Simulation summary

compound  space group  system  theory  result
Ge2N2O  Cmc21  (010) surface, 11.7 Å film  MS2  ionization energy 6.78 eV
NiAl7  P-1  neutral Al-on-Ni antisite, 32-atom cell, Ni-rich  GGA-PBEsol  formation energy 0.96 eV